crystal & symmetry & experiment & theory & remark & result \\
\hline
Ca4Ir2InGaN2 & I4/mmm & - & r2SCAN & - & calculated bandgap 0.00 eV \\
ZrSeTe & P-3m1 & - & HISS & - & D(E) averaged from about 0.2 eV below to about 0.2 eV above E_F 0.157 states/eV per atom \\
Cs2Rb2AuIBr2 & Cmmm & - & PET-MAD-S 1.6+D3(BJ) (machine-learned potential) & - & K_0 11 GPa \\
Ga5As3Sb2 & R3m & GaAs0.6Sb0.4 (alloy, F-43m): band gap 0.95 eV (298 K, E0 transition; flash-evaporated films and bulk samples, optical measurement) & HSE06 & - & calculated bandgap 0.22 eV \\
Al2Y & I4/mmm & - & LDA & doubtful & mean Fermi velocity ⟨v_F⟩ 5.012 10⁵ m/s \\
PtSeO4 & I-4 & - & optB86b-vdW & doubtful & reciprocal of the direction-averaged inverse hole effective mass 2.841 m₀ \\
Ga2SSe2 & Cm & - & PBEsol & - & reciprocal of the direction-averaged inverse hole effective mass 0.753 m₀; G_Hill 21.41 GPa; Young's modulus (Voigt–Reuss–Hill average) 52.99 GPa; Hill-averaged Poisson ratio 0.237; longitudinal sound speed in the polycrystalline material 3.635 km/s \\
TiWMo2Si8 & P4/mmm & - & HSE06 & - & K_0 209 GPa \\